Computed values

Calculations on an antifluorite sodium sulphide(111) slab (7.5 Å film) with DFT (PBE) yield an electron affinity (EA) of 1.61 eV.
Calculations on the point defect V$_{\mathrm{B}}^{0}$ in monoclinic Al$_3$BP$_4$ (Cm) (32-atom cell, from the pure elements) with PBE+D3(BJ) (remark: doubtful: it includes the strain energy of another functional's geometry) yield an E$_f$ of 1.84 eV.
Calculations on the (110) surface of GaB2As3 (Cmc21) (16.1 Å film) with GLLB-SC yield a calculated band-gap energy of 1.23 eV.
Calculations on the point defect Se$_{\mathrm{Bi}}$ in rhombohedral InBAsBi (R3m) (14.3% Se) with PW91 (remark: doubtful) yield an electronic density of states near the Fermi level (within about 0.4 eV) of 0.136 states/eV per atom.